Within r²SCAN molecular dynamics, the recoil ejection of H3O from the surface of amorphous HfO2 with 6.7 OH per nm², then modified (added HCl: 6.7 per nm²) (kick along the outward normal to the group H3O as a whole, which has no covalent bonds to the surface and whose O lies 0.41 Å below the highest atom, 1.19 nm² cell at 0 K, one trajectory after a recoil of 3.361 eV, the departing fragment being the kicked atoms with any ligands that hung on them, less any that have broken away) (remark: may be off, as the trajectory didn't conserve energy well; a learned potential made the glass) is found to have a restoring (binding) force on the ejecting fragment at 8.8 fs of 1.01 eV/Å, a restoring (binding) force on the ejecting fragment at 18.9 fs of 1.30 eV/Å, a restoring (binding) force on the ejecting fragment at 29.31 fs of 1.54 eV/Å, a restoring (binding) force on the ejecting fragment at 43.31 fs of 1.59 eV/Å, a restoring (binding) force on the ejecting fragment at 66.65 fs of -5.26 eV/Å and a restoring (binding) force on the ejecting fragment at 86.06 fs of 1.88 eV/Å.